* low quartz (SiO2), lithium interstitial defect (Li(i)), charge 0, spin 1/2, about C1 symmetry, nucleus: O with 2 Si at 1.62 to 1.71 Å, 1.71 Å from the atom with the most spin: r2SCAN on HSE06 geometries (remark: this charge is never the stable one; its structure isn't quite that of the measured centre) C_Q(¹⁷O) -3.65 MHz, N↑ − N↓ in the atom's Voronoi cell 0.143 electrons
* monoclinic HfO2 (P2_1/c), sulfur at the oxygen position (S(O)), charge +1, spin 1/2, on the O site with 3 Hf at a mean 2.08 Å, about C1 symmetry, nucleus: O with 3 Hf at 2.06 to 2.23 Å and 1 S at 2.35 Å, 2.35 Å from the atom with the most spin: r2SCAN on HSE06 geometries (remark: this charge is never the stable one) C_Q(¹⁷O) -3.01 MHz, N↑ − N↓ in the atom's Voronoi cell 0.263 electrons